Computed values

## Ga2In5As7 (space group Cm, No. 8), Cd_In (site 4 of 5), 1 out of 15
DFT (LDA) results
remark: doubtful: it includes the strain energy of another functional's geometry
ΔE_sub: 0.76 eV

## VCr3Rh20 (space group Fmm2)
GAM results
remark: doubtful: it includes the strain energy of another functional's geometry
formation energy referenced to the P-62m phases of CrRh5 and VRh5: -1.108 meV per atom

## Al2SrTe4, slab model of the (100) surface, roughly 12 angstroms thick, using the ordered phase's crystallographic axes, outermost tellurium atoms replaced by sulfur
hybrid DFT (HSE06) results
calculated band gap Eg: 2.80 eV

## Ga2MnMo3C2 (space group P3m1, No. 156)
hybrid DFT (HSE06) results
net magnetic moment μ: 0.31 Bohr magnetons per atom